DFT results

PET-OMAD-S (machine-learned potential) gives tetragonal Ca3PClI2 (space group P4/mmm) a volume of 30.2 Å³/atom.
DFT-r2SCAN predicts that orthorhombic MnNiCo6B4 (space group Amm2) has a volume of 8.8 Å³/atom.